| Compound | System | Theory | Remark | Result |
|---|---|---|---|---|
| sapphire (aluminum oxide) | substitutional zinc on the aluminum site, charge -1 | r2SCAN | such values missed their lab check, which had only other elements | Al 2p E$_{B}$(defective) − E$_{B}$(pristine) in the initial-state picture for an atom 2.7 Å from the defect centre -0.63 eV; Al 2p core-electron binding energy shift ΔCEBE referenced to defect-free bulk (initial-state model, mean of 3 atoms at a distance of 2.8 Å from the defect centre) -0.48 eV; Al 2p core-electron binding energy shift ΔCEBE referenced to defect-free bulk (initial-state model, mean of 3 atoms at a distance of 3.2 Å from the defect centre) -0.43 eV; Al 2p E$_{B}$(defective) − E$_{B}$(pristine) in the initial-state picture for an atom 3.6 Å from the defect centre -0.49 eV |
| 2H-aluminum nitride | hydrogen–hydrogen defect pair (H$_\text{i}$–H$_\text{i}$), charge 0 | r2SCAN | such values missed their lab check, which had only other elements | Al 2p core-electron binding energy shift ΔCEBE referenced to defect-free bulk (initial-state model, mean of 3 atoms at a distance of 1.9 Å from the defect centre) 0.23 eV; Al 2p core-electron binding energy shift ΔCEBE referenced to defect-free bulk (initial-state model, mean of 3 atoms at a distance of 2.6 Å from the defect centre) 0.10 eV; Al 2p core-electron binding energy shift ΔCEBE referenced to defect-free bulk (initial-state model, mean of 2 atoms at a distance of 3.7 Å from the defect centre) -0.07 eV |